DFT (LDA) run on hexagonal Ni3Sn(0001), 10.5 Å thick film (remark: doubtful: it includes the strain energy of another functional's geometry) finished: surface energy per unit area = 1.84 J/m²
DFT (LDA) run on Ru2TiW(1 1 0) in No. 123, 12.5 Å thick film finished: work function Φ = 4.83 eV